First-principles data

Compound	System	Functional	Remark	ε(+4/0) − E_VBM, a-InGaZn₄O₇ [eV]
an O vacancy with added 2 H near the interface of amorphous HfO2 on amorphous InGaZn4O7	1.0 Å into the amorphous HfO2 from interface 1	r²SCAN	one site in one model; one charge is only metastable; the passivant doesn't stay bonded at the defect; the defect moves or rebonds away from this site; its depth differs with its charge; the same calculation in HSE06 missed its lab check	2.17